Simulation summary

We ran HSE06 on Ga incorporated on the In sublattice in delafossite copper indium oxide (1 out of 7) and found that its calculated largest E_g near the Fermi energy is 1.760 eV and its calculated gap between the highest occupied and lowest unoccupied levels is 1.760 eV.
We ran PBEsol on the (100) surface of Pd8AgZn2 (C2/m) (6.5 Å film) and found that its calculated E_g is 0.00 eV.
When ordered Hf₀.₅Zr₀.₅IBrCl (C2, #5) is calculated with rev-vdW-DF2 (remark: doubtful), the density of states within about 0.4 eV of the Fermi energy is 0.556 states/eV per atom.
When Bi incorporated on the As sublattice (site 3 of 5) in Ga₆PAs₅ (Pm, #6) (1 out of 10) is calculated with r2SCAN, the lattice parameter a is 6.966 Å, the lattice parameter b is 4.022 Å, the lattice constant c is 9.838 Å, the mean distance between the dopant and its 4 nearest neighbours is 2.622 Å and the volume change per atom is 2.930 %.
When the (101) surface of Hf4GeSi (P4/mcc) (6.1 Å film) is calculated with r2SCAN, the density of states within about 0.2 eV of the Fermi energy is 0.747 states/eV per atom.
When Sn substituting for As in AsOF (Pna21) (1 in 8) is calculated with HSE06+D3, the lattice constant c is 4.569 Å, the mean distance between the dopant and its 3 nearest neighbours is 1.995 Å and the volume change per atom is -2.612 %.
When Ge₅Sb₃ (Pm-3m, #221) is calculated with LDA, the calculated E_g is 0.00 eV.
We ran vdW-DF2 on Sb incorporated on the S sublattice (site 1 of 3) in AgCu₂PS₄ (Pmn2₁, #31) (1 out of 16) (remark: doubtful: it includes the strain energy of another functional's geometry) and found that its ΔE_sub is 1.96 eV.
We ran HISS on Sr2ZnNBi (P21/m) and found that its calculated E_g^dir is 0.973 eV and its m_h* (harmonic average over directions) is 0.146 m₀.
We ran optB88-vdW on Bi substituting for Si in Hf2IrSi2 (C2/m) (1 in 12) and found that its density of states within about 0.4 eV of the Fermi energy is 0.369 states/eV per atom.
We ran HSE06 on Pb incorporated on the Ga sublattice in Pt₅GaP (P4/mmm, #123) (1 out of 4) and found that its density of states within about 0.4 eV of the Fermi energy is 0.163 states/eV per atom.
When a neutral Ca-on-Bi antisite in CaPt7Bi2P2 (I4/mmm) (24-atom cell) is calculated with r2SCAN, the density of states within about 0.4 eV of the Fermi energy is 0.344 states/eV per atom.
We ran HSE06 on neutral Al on the As site (next to 4 In) in ordered In₀.₈Al₀.₂As₀.₈Sb₀.₂ (I-4m2, #119) (supercell size: 30 atoms) and found that its calculated largest E_g near the Fermi energy is 0.378 eV and its calculated gap between the highest occupied and lowest unoccupied levels is 0.000 eV.
We ran optB88-vdW on neutral Al on the Nb site (site 4 of 5) in TiNb₁₂Al₃ (Pmmm, #47) (32-atom supercell, referenced to the pure elements) (remark: doubtful: it includes the strain energy of another functional's geometry) and found that its formation energy E_f is -0.17 eV.
We ran MACE-MPA-0 (machine-learned potential) on a neutral As vacancy defect in ordered Hf₀.₅Ti₀.₅As₀.₅P₀.₅ (P6₃mc, #186) (32-atom supercell, referenced to the pure elements) and found that its formation energy E_f is 3.21 eV.
When Lu incorporated on the Ag sublattice in silver indium ditelluride (I-42d, #122) (1 out of 8) is calculated with PBEsol, the ΔE_sub is -0.33 eV.